* RhPd3As8 [R-3, No. 148], (0001)-oriented surface, 6.9 Å film: hybrid DFT (HSE06) (remark: doubtful: it includes the strain energy of another functional's geometry) surface energy γ 1.3 J/m²
* Ti2Te3 [C2/m], (100) surface, 18.0 Å film: DFT (r2SCAN) surface energy γ 0.1 J/m²
* Cu6Zn [R-3, No. 148], (11-20)-oriented surface, 10.1 Å film: DFT (PBEsol) surface energy γ 1.9 J/m²
* Hf5Cu3 [P4/mmm, No. 123], neutral copper monovacancy (13-fold site), 32-atom cell, Hf-rich: PET-OMat-S (machine-learned potential) formation energy 1.0 eV
* Hf2AsP [P63/mmc]: PET-MAD-S 1.6 (machine-learned potential) elastic stiffness c44 127.4 GPa, Hill-averaged Poisson ratio 0.256, isotropic aggregate VP 4.905 km/s, transverse wave speed cT in a polycrystalline solid 2.810 km/s, Debye temperature from elastic constants 350.4 K
* AgAlGeSe4 [I-4, No. 82], neutral germanium monovacancy, 35-atom cell: GW (G0W0 from r2SCAN) calculated widest band gap in the vicinity of the Fermi level 2.409 eV, calculated gap between the highest occupied and lowest unoccupied levels 2.409 eV [experimental value: undoped AgAlGeSe4 (phase not stated): band gap = 2.02 eV]
* Ti4Ni5Ag3Al4 [P-43m, No. 215]: DFT (r2SCAN) mean density of states in a window of roughly ±0.4 eV centred on EF 0.579 states/eV per atom
* Ge3Si [R3m, No. 160], indium-on-germanium substitution (site 4 of 12), 1 in 36: PET-MAD-S 1.6 (machine-learned potential) substitutional energy 0.6 eV
* Ti2Ir [I4/mmm, No. 139], (100)-oriented surface, 4.6 Å film: DFT-LDA (remark: doubtful: it includes the strain energy of another functional's geometry) surface energy γ 3.4 J/m²
* Sr2SbBr [I41/amd, No. 141]: SOGGA elastic stiffness c33 45.29 GPa, elastic stiffness c44 11.74 GPa, Hill-averaged Poisson ratio 0.240, isotropic aggregate VP 3.390 km/s, transverse wave speed cT in a polycrystalline solid 1.983 km/s, Debye temperature from elastic constants 201.0 K
* Zr2PtNiGe4 [Pm], Ga substituting for Ge (next to 2 Ni and 1 Pt), 1 in 16: hybrid DFT (HSE06) (remark: doubtful: it includes the strain energy of another functional's geometry) substitutional energy -0.3 eV
* Ni5Ge3 [P63/mcm], Al substituting for Ge, 1 in 12: hybrid DFT (HSE06) substitutional energy -0.6 eV
* Hf2IrSi2 [P4/mbm, No. 127], (100)-oriented surface, 12.4 Å film: DFT-LDA WF 4.2 eV
* IrSn [P-3m1, No. 164], antimony-on-iridium substitution, 1 in 18: hybrid DFT (HSE06) (remark: doubtful) substitutional energy 1.5 eV
* Sc2Zr2BiAs [I4mm, No. 107], neutral zirconium-on-bismuth antisite defect, 30-atom cell: r2SCAN+SOC mean density of states in a window of roughly ±0.4 eV centred on EF 0.844 states/eV per atom
* InGa2Te3 [Cm, No. 8]: rVV10 G_Hill 13.82 GPa, Young's modulus (Voigt–Reuss–Hill average) 34.91 GPa, Hill-averaged Poisson ratio 0.263